First-principles data

Se vacancy with added F near the interface of amorphous HfO2 on monolayer WSe2, 1.6 Å into the monolayer WSe2 from interface 1 by TASK (remark: one site in one model; a metastable level in HSE06; the same calculation in HSE06 missed its lab check) → defect level (+1/0) above the valence band edge of monolayer WSe2 0.88 eV